Simulation summary

1. Sn₂Cd₂Se₃Te in C2/m, monoclinic, at 0.5 GPa: r2SCAN volume 26.2 Å³ per atom
2. ScAl6GaN8 in P3m1: r2SCAN onset of the high-absorption region (α ≥ 10/μm) 4.359 eV, reflectance (589 nm) 14.45 %, refractive index at a wavelength of 589 nm 2.227, optical constant k at λ = 589 nm 0.000, refractive index at a wavelength of 193 nm 2.730, optical constant k at λ = 193 nm 0.738
3. Ba2AlAgO4 in P4/mmm: r2SCAN (remark: doubtful) hole effective mass (harmonic mean over directions) 1.466 m₀
4. HfRuGe in Pnma, orthorhombic, +1% biaxial strain in the (100) plane, other dimensions held: SevenNet-l3i5 (machine-learned potential) E_strain 4.036 meV atom⁻¹, average in-plane stress (tensile positive) 3.787 GPa
5. V2Ni12Si7 in P-3: r2SCAN enthalpy of formation -0.49 eV/atom
6. HfNiCuAl in P3̄m1, trigonal: HSE06 DOS near EF (about ±0.2 eV) 0.357 states/eV per atom
7. La₆C₂BiSb in Fm3̄m, cubic: r2SCAN enthalpy of formation -0.70 eV/atom
8. MgHgPb₂As₄ in I4̄, tetragonal, on the lattice of MgHgSn2As4: MACE-MPA-0 (machine-learned potential) compression modulus 57 GPa
9. Pb₄GeS₅ in I4, tetragonal: GLLB-SC hole effective mass (harmonic mean over directions) 0.249 m₀
10. Zr₄Ni₅Ag₃Sn₄ in P4̄3m, cubic: MS2 DOS near EF (about ±0.4 eV) 0.357 states/eV per atom
11. CO₂ in P4₂/mnm, tetragonal, at 1.5 GPa: r2SCAN (remark: doubtful) hole effective mass (harmonic mean over directions) 2.424 m₀
12. Pb7Bi2 in P-31m: SCAN DOS near EF (about ±0.2 eV) 0.583 states/eV per atom